DFT results

thermally activated ALD of rhodium on Rh(111) with [RhCp(η4-butadiene)] in the first half-cycle and CH3OH in the second, doses: 10 Pa for 2 s then 100 Pa for 10 s, with 5 s purges | a mean-field microkinetic model on rev-vdW-DF2 (worse than guessing on published processes) (remark: this model missed its lab check; the precursor already loosens a ligand as it lands; the model has no sink for the precursor's carbon, so any that stays limits growth; no growth of Rh, with solid C favoured; that may be false, as this functional puts deposition too far uphill) | net Rh deposition per ALD cycle at 100 °C: 0.00 atoms/nm² | net Rh deposition per ALD cycle at 200 °C: 0.00 atoms/nm² | net Rh deposition per ALD cycle at 300 °C: 0.00 atoms/nm²
plasma-free, thermal ALD of MnP-type RhSi on its own Si-terminated (011) face (indexed with b < a < c), dosing [RhCl(PF3)2]2 before SiH2I2, doses: 10 Pa for 2 s then 100 Pa for 10 s, with 5 s purges | a mean-field microkinetic model on optB88-vdW//rev-vdW-DF2 (worse than guessing on published processes) (remark: this model missed its lab check; growth from the precursor alone may be false; some by-products' volatility is assumed; saturation is unsure, as dense layers rebuild the surface; no growth of RhSi; that may be false, as this functional puts deposition too far uphill) | net Rh deposition per ALD cycle at 100 °C: 0.00 atoms/nm² | net Si deposition per ALD cycle at 100 °C: 0.00 atoms/nm² | net Rh deposition per ALD cycle at 200 °C: 0.062 atoms/nm² | net Si deposition per ALD cycle at 200 °C: 0.082 atoms/nm²